1. (110)-oriented tungsten with 3.5 × 10¹⁴ oxygen atoms/cm² added to its bare surface, recoil ejection of W from the surface, single MD trajectory, 12.17 eV outward normal recoil of W (10 W-W, 1 W-O surface bonds, depth 1.15 Å below the top atom), cell area 0.85 nm², 0 K: r2SCAN molecular dynamics rise of the W (at 155.31 fs) 3.52 Å, rise of the W (at 209.31 fs) 4.02 Å, rise of the W (at 275.31 fs) 4.52 Å
2. surface reaction AlI₃* → AlI₂* + I* over θ-CuAl₂(101) (Al/Cu termination): r2SCAN+rVV10//rev-vdW-DF2 (remark: this method puts whole depositions too far uphill) reaction energy (each species adsorbed separately) -0.15 eV
3. CH₃CH(CH₃)OH adsorbed on the (0001) surface of ruthenium precovered with 0.6 p-cymene per nm², 1.59 nm² cell, cymene: p-cymene: optB88-vdW//rev-vdW-DF2 (remark: the same calculation in rev-vdW-DF2 missed its lab check on clean surfaces; the clean surface's cell may differ in width) change in adsorption energy from the clean surface (positive if weaker) 0.03 eV
4. alpha-aluminum(III) oxide (R3̄c, no. 167), pair made of a substitutional Hf impurity at the Al site and a substitutional La impurity at the Al site, charge +2, spin 1/2, about C1 symmetry, nucleus: Al with 6 O at 1.78 to 2.03 Å, 1.97 Å from the atom with the most spin: PBEsol on HSE06 geometries quadrupole coupling eQVzz/h of ²⁷Al 5.22 MHz, net spin on the atom (in its Voronoi cell) -0.005 electrons
5. Rh (Fm-3m), K migration by the vacancy mechanism, on Rh's site, paired with a vacancy of Rh: PBEsol on r2SCAN geometries (remark: the same calculation in r2SCAN missed its lab check on differences between solutes) activation energy of diffusion with equilibrium vacancies 3.35 eV, activation energy of diffusion at a fixed vacancy concentration 1.18 eV
6. first intermediate (INT1) of the Si(OH)₃-Ge(SiH₃)₃ + HF₂⁻ reaction in water (Si–Ge bond cleavage, cluster model of SiGe), 3 further explicit waters, etchant at 1 mol/L, associative path; at this point: adduct: B3LYP-D4/C-PCM Si-Ge distance (bond to the leaving group) 2.409 Å, Si-F distance (new bond) 1.761 Å, angle between the new bond and the bond to the leaving group 88 degrees
7. amorphous Ga-Zn mixed oxide with a molar Ga-to-Zn ratio of 1:2, 14 O atoms (those within 4 Å of the defect) at an O vacancy with one H 2.8 Å away (charge -1; as H on metal; the missing O was bonded to 3 Ga; the metals nearest to the vacant site are Ga at 1.5 Å, Ga at 1.6 Å, Ga at 2.5 Å, Zn at 3.3 Å and Zn at 3.7 Å): r²SCAN (remark: not checked against measurements; a learned potential made the glass; metals trap two of the electrons, and in HSE06 such forms are almost never as stable as charge +1; without the cell's charged background, about 0.2 eV higher per unit of positive charge) mean initial-state O 1s binding-energy shift (relative to the same atoms without the defect) -0.27 eV
8. lone W adatom on the Ta-alloyed Cu(100) surface, with Ta in 25% of top-layer sites: r2SCAN+rVV10 (remark: a lower site may have been missed; probably depends on the cell's size; the added element's arrangement is assumed) distance to the nearest Ta atom (at the easiest hop's saddle) 2.34 Å, height above the clean surface's outermost atom (at the easiest hop's saddle) 1.26 Å, Bader charge (at the easiest hop's saddle) 0.05 e, magnitude of its Hirshfeld spin moment (at the easiest hop's saddle) 0.00 μB